Computed values

According to LDA, a (010) slab of calcium tin telluride CaSn2Te3 [Immm] (slab thickness = 9.4 Å) has an electron affinity (EA) of 3.84 eV.